DFT results

B2GP-PLYP-D3(BJ)//ωB97X-D3(BJ) run on gas-phase EI fragmentation pathway Al(SiH3)3 + e⁻ → [Al(SiH3)2]⁺ + SiH3 + 2e⁻ (remark: not checked against measurements) finished: thermochemical threshold energy at 0 K = 9.09 eV
ωB97M-V/SMD//B3LYP-D4 run on Y-O bond-breaking reaction in aqueous etching of Y silicate by the F⁻ ion (cluster model Y(OH)2(H2O)-OSi(OH)3), 3 further explicit waters, etchant at 1 mol/L, a path on which the metal first binds the new group (remark: this method missed its lab check; rough, as its top isn't a saddle; the metal has fewer neighbors than in many solids, so may react far more easily than its film; the metal may hold too few waters; ωB97M-V's barriers on metals are below measured ones; forms with a further bridge, which can be much lower, were left out) finished: Gibbs energy barrier at 25 °C (largest rise from the reactants or any minimum reached first) = 41.4 kJ/mol, log10 of the Eyring rate per bond in s⁻¹ (25 °C, 1 mol/L of etchant) = 5.5
RPBE run on the asymmetric 52.2° grain boundary (3 -4 0)/(2 -11 10) (Σ75) in bcc Mo (remark: not checked against measurements) finished: grain boundary energy = 1.82 J/m²
r2SCAN+rVV10 run on 12.5% Ce-substituted polar orthorhombic HfO2 (space group Pca21), clustered dopant configuration, stress-free, Hf28Ce4O64 cell, uniform polarization reversal with the polar and spacer layers swapping roles (remark: not checked against measurements) finished: energy of the reversed state relative to the start, with the dopants left in place = 10.6 meV per formula unit, spontaneous polarization (half the charge switched along c) = 48.1 μC/cm²
r2SCAN+rVV10+SOC run on freestanding 1T-SnSe2 monolayer with one Se adatom (remark: one charge is never the lowest in HSE06 (negative U); such values missed their lab check) finished: transition level above valence band (+2/+1) = 0.04 eV, transition level below conduction band (+2/+1) = 1.04 eV, transition level relative to the vacuum level (+2/+1) = -6.26 eV, transition level above valence band (+1/0) = 0.10 eV, transition level below conduction band (+1/0) = 0.97 eV, transition level relative to the vacuum level (+1/0) = -6.19 eV
rev-vdW-DF2 run on SiClCH3 on Ni(111) finished: net Bader charge on the adsorbate = 0.35 e, work function change on adsorption (one adsorbate per 0.85 nm²) = -0.54 eV, highest harmonic wavenumber of the adsorbate = 3031 cm-1
r2SCAN-D4/SMD//B3LYP-D4 run on transformation of Si(OH)(NH2)2(NHSiH3) plus H2O2 into SiH3(NH2) plus Si(OH)(NH2)2(OOH) under aqueous conditions, undissociated molecules at 1 mol/L in pure water, no explicit solvent (remark: checked against only a few measurements) finished: Gibbs energy of reaction at 25 °C = -26.3 kJ/mol
rev-vdW-DF2 run on 5-atom gold nucleus on the clean MgO(100) surface, lowest form found, unreacted with the surface (remark: the same calculation in r2SCAN+rVV10 missed its lab check; the program warned about an electronic state) finished: binding energy per atom against isolated adatoms (positive if bound) = 1.06 eV, energy to detach one atom as an isolated adatom = 0.86 eV, energy per atom relative to the bulk metal = 1.23 eV, binding energy per atom against free atoms (positive if bound) = 2.14 eV, energy to split into adsorbed clusters of 3 and 2 atoms = 0.91 eV
r2SCAN+rVV10 run on wurtzite GaN with B on 8.33% of the cation sites, (0001) film at +1% biaxial strain, one quasi-random Ga44B4N48 cell finished: volume per cation site = 21.86 Å³, c/a ratio = 1.606, mean internal parameter u = 0.3792, mean in-plane stress (positive if tensile) = 4.5 GPa
PBEsol on r2SCAN+rVV10 geometries run on T-phase (P42/nmc) HfO2 (110) film with 6 layers of metal ions and vacuum on both sides, indexed on a 3.6 × 3.6 × 5.2 Å cell, with 1 NH3 taken up on each face per 26 Å² cell (remark: not checked against measurements; the film left that phase as it relaxed, and what it became depends on the search) finished: excess energy per surface area (mean of both faces, relative to the crystal and free NH3 at 0 K) = 0.324 J/m², energy relative to the bulk monoclinic (P21/c) phase and free NH3 at 0 K = 222.5 meV per cation
LAK on r2SCAN geometries run on amorphous indium zinc oxide with an atomic In:Zn ratio of 1:1, Zn atom (neighbours O at 1.89, 2.00, 2.05 and 2.06 Å; nearest metal In at 2.77 Å; 2.06 Å from the defect) at an O vacancy (charge +1; the missing O was bonded to 2 In and 1 Zn; nearest metals In at 2.0 Å, Zn at 2.1 Å, In at 2.3 Å, In at 3.1 Å and Zn at 3.8 Å) (remark: a learned potential made the glass; it may ionize in a larger cell; this form is never the stable one in HSE06) finished: net s spin on the atom (in its PAW sphere) = -0.001 electrons, net p spin on the atom (in its PAW sphere) = 0.001 electrons, net d spin on the atom (in its PAW sphere) = 0.009 electrons
optB88-vdW//rev-vdW-DF2 run on reaction Ru(Me-amd)(CO)2* → Ru(Me-amd)(CO)* + CO* on Ru(0001), Me-amd: N,N'-dimethylacetamidinate (remark: the same calculation in rev-vdW-DF2 missed its lab check) finished: activation barrier from the adsorbed reactant = 0.45 eV
r²SCAN run on amorphous In-Zn oxide (In:Zn = 2:1), O atom (bonded to 3 In and 1 Zn; 2.62 Å from the defect) at interstitial H (charge -1; as H on metal; nearest metals Zn at 1.7 Å, In at 2.0 Å, Zn at 2.7 Å, In at 2.8 Å and In at 3.2 Å) (remark: not checked against measurements; a learned potential made the glass; usually not the lowest form at this charge; without the cell's charged background, about 0.2 eV higher per unit of positive charge; with the core hole its sign may differ) finished: initial-state O 1s binding-energy shift (relative to its element's mean in the defect-free film) = -0.18 eV, initial-state O 1s binding-energy shift (relative to the same atom without the defect) = -0.03 eV
r²SCAN run on interstitial C near the SiO2/4H-SiC interfaces on both polar faces, 0.9 Å into the amorphous SiO2 from interface 2, the C face, (000-1), of 4H-SiC against SiO2, bonded to 2 O + 1 Si at charge +1, bonded to 2 O + 2 Si at charge -2, Fermi level at the VBM of 4H-SiC, against graphite (remark: one site in one model; includes a wider rearrangement of the stack; the defect moves or rebonds away from this site; not checked against measurements) finished: formation energy (charge +1) = 2.82 eV
ωB97M-V//ωB97X-D3(BJ) run on gas-phase dissociation InCl(NMe2)2⁺ → InCl(NMe2) + NMe2⁺ (remark: not checked against measurements; a ground state's spin is unsure; the ion is taken intact, though it has a lower isomer) finished: dissociation energy at 0 K = 3.47 eV
RPBE ΔSCF on r2SCAN+rVV10 geometries run on bare Ir(111), C atom (in C14H17Ru; bonded to 2 H and 2 C; one of 2 alike) of the adsorbed product of the step Ru(EtCp)2 → C14H17Ru* + H* (Ru(EtCp)2 dissociates at a C-H bond of an ethyl's CH3), coverage 0.98 per nm² (remark: not checked against measurements; the product may have lower forms) finished: core-level C 1s binding-energy shift (relative to C bonded to 2 H and 2 C in gaseous Ru(EtCp)2, after adding the adsorbate-free surface's work function) = -0.54 eV
rev-vdW-DF2 run on the reaction CH3CH* → CH2CH* + H* on Si-terminated Mo5Si3(110) (remark: this method missed its lab check) finished: activation barrier from the adsorbed reactant = 0.89 eV
r2SCAN ΔSCF on r2SCAN+rVV10 geometries run on hydroxylated wurtzite ZnO(0001), with 5.6 bridging OH per nm², surface O atom (bonded to H and Zn; accepting 2 H bonds from O; 0.6 Å above the adsorbate-free surface's top heavy atom) beside intact adsorbed EtOH, coverage 0.92 per nm² (remark: the slab has an unscreened polarization field; the slab's own field lowers the top's lines by roughly 0.2 eV against the substrate's; at best metastable, as a reacted form is lower; a bond of the surface opens) finished: core-level O 1s binding energy (from the vacuum level of the adsorbate-free surface, calibrated to one measured line) = 534.93 eV, core-level O 1s binding-energy shift (relative to the substrate's own line) = 1.65 eV, initial-state part of the O 1s shift (relative to the substrate's own line) = 0.22 eV
LAK ΔSCF on r2SCAN geometries run on amorphous In-Ga oxide (In:Ga = 2:1), In atom (neighbours O at 2.07, 2.13, 2.19, 2.20 and 2.25 Å; H at 1.85 Å; nearest metal In at 3.13 Å; 1.85 Å from the defect) at interstitial H (charge -1; as H on metal; nearest metals In at 1.9 Å, Ga at 2.4 Å, In at 2.6 Å, Ga at 2.9 Å and In at 3.0 Å) (remark: not checked against measurements; a learned potential made the glass; usually not the lowest form at this charge; without the cell's charged background, about 0.2 eV higher per unit of positive charge) finished: core-level In 3d binding-energy shift (relative to its element's mean in the defect-free film) = -0.70 eV
CCSD(T)//ωB97X-D3(BJ) run on gas-phase ion-pair formation e⁻ + CS → C⁻ + S⁺ + e⁻ (remark: not checked against measurements) finished: thermochemical threshold energy at 0 K = 16.25 eV
ωB97M-V//ωB97X-D3(BJ) run on gas-phase dissociation RhCp(CO)(SMe2) → RhCp(SMe2) + CO (remark: not checked against measurements; far from the other functionals; a ground state's spin is unsure) finished: bond dissociation energy at 0 K = 2.14 eV
r2SCAN+rVV10 run on Si(100)-(2×1):H with one H on each dimer atom, etch step (*Ge)2(*SiH)SiF + HF(g) + H2O(g) → (*Ge)(*SiH)SiF2 + *GeH + H2O(g) (HF breaking the Si-Ge back bond, with H2O as the proton's relay; Ge in place of two of the site's Si neighbours), 1.18 nm² cell (remark: this method missed its lab check on barriers; a higher saddle may lie on the way; the saddle covers only a later part of the step; the saddle covers only part of the step) finished: reverse barrier (from the adsorbed products) = 1.23 eV
HSE06 on r2SCAN geometries run on amorphous mixed oxide of indium, gallium and zinc in the atomic proportions 2:1:3, O atom (bonded to 1 In, 1 Ga and 2 Zn; 3.18 Å from the defect) at an O vacancy holding one H (charge -1; as H on metal; the missing O was bonded to 2 In and 1 Zn; nearest metals Zn at 1.8 Å, In at 2.1 Å, In at 2.3 Å, In at 3.3 Å and In at 3.4 Å) (remark: such values missed their lab check; a learned potential made the glass; metals trap two of the electrons, and in HSE06 such forms are almost never as stable as charge +1; includes a lasting rearrangement of the glass) finished: quadrupole coupling C_Q of ¹⁷O = -1.60 MHz
DLPNO-CCSD(T)/CBS//B3LYP-D4 plus ωB97M-V/SMD solvation with no outer waters and a literature proton hydration energy run on reaction [TeCl2(OH)2(H2O)] + Cl⁻ + H⁺ ⇌ [TeCl3(OH)(H2O)] + H2O in aqueous solution (remark: not checked against measurements, and ωB97M-V/SMD's mean absolute error on binding constants is 8.1 log units) finished: log10 of the equilibrium constant at 25 °C = 4.6